First-principles data

* fct PtFe, under an applied pressure of 3 GPa: LDA lowest zone-centre optic mode frequency (negative when imaginary) 174.8 cm⁻¹
* orthorhombic Sn2PtCdO6 (Cmmm), +1.5% uniaxial deformation along [001], cell otherwise fixed: MACE-MPA-0 (machine-learned potential) E_strain 1.993 meV per atom, uniaxial stress σ (positive in tension) 3.191 GPa
* trigonal BaPBiO6 (P312), constrained to the BaVBiO6 lattice: HSE06 calculated band gap Eg 2.2 eV
* orthorhombic ScOBr (Pmmn): HSE06+D3(BJ) calculated band gap Eg 4.9 eV
* MgZn4Se2Te3 (I-4m2), +1.2% uniaxial strain along [001]: HSE06 calculated smallest direct gap 2.047 eV, E_strain 0.490 meV per atom, uniaxial stress σ (positive in tension) 0.487 GPa
* rhombohedral In2YNaBr6 (R3), [0001]–[11-20] shear strain: +5.4%: r2SCAN calculated smallest direct gap 3.691 eV
* TiW (I4/mmm): SG4 N(E) within ~0.2 eV of EF 1.409 states/eV per atom
* orthorhombic BAl3P2As2 (Pmm2): GFN1-xTB (tight binding) B0 83 GPa
* triclinic GaAgTe2 (P1): HSE06 (remark: doubtful: it relaxed to a cell whose proportions differ from the given one's by over 8%) calculated band gap Eg 1.2 eV; vs lab value: GaAgTe2 (chalcopyrite, I-42d): band gap 1.32 eV (300 K)
* orthorhombic InS (Pnnm), +0.5% isotropic strain within the (100) plane: PBEsol calculated band gap Eg 0.8 eV; vs lab value: unstrained InS (orthorhombic, Pnnm): band gap 1.9 eV
* trigonal CdAgLaSb2 (P3m1), [11-20]–[1-100] shear strain: +1.5%: PBEsol (remark: without LO-TO splitting) highest optical phonon frequency at Γ 149 cm⁻¹
* hexagonal Al3Ag2Sr (P6/mmm): LDA N(E) within ~0.2 eV of EF 0.292 states/eV per atom